Calculated properties

HSE06 on r²SCAN geometries run on a-InGaZnO4 at a low density of 5.24 g/cm³, O atom (neighbours Ga at 1.86 Å (which has 4 O), Ga at 1.92 Å (5 O), In at 2.09 Å (4 O); 2.96 Å from the defect) at an O vacancy holding one H (charge +1; as H on metal; the missing O was bonded to 2 In and 2 Zn; nearest metals Zn at 1.7 Å, In at 2.3 Å, Zn at 2.4 Å, In at 2.8 Å and Zn at 4.3 Å) (remark: such values missed their lab check; a learned potential made the glass; includes a lasting rearrangement of the glass) finished: ¹⁷O C_Q = 5.05 MHz, η_Q = 0.61
rev-vdW-DF2//r²SCAN+rVV10 run on a-SiO2 slab with 4.1 surface OH per nm², HfCl4 adsorbed on a full inhibitor layer of acetic acid (bound by AcOH + OH* → C2H3O2* + H2O; 3.4 per nm²), 1.45 nm² periodic slab model (remark: not checked against measurements; one patch of a glass that a learned potential made; the slab has a lower form) finished: molecular adsorption energy (negative if bound) = -1.12 eV
RPBE//rev-vdW-DF2 run on the reaction cyclo[C(CH2CH2)CH(O)CHCHCHCH]* → cyclo[C(CHCH2)CH(O)CHCHCHCH]* + H* on Ru(10-15) (remark: not checked against measurements) finished: ΔE of reaction with adsorbates at infinite separation = -0.71 eV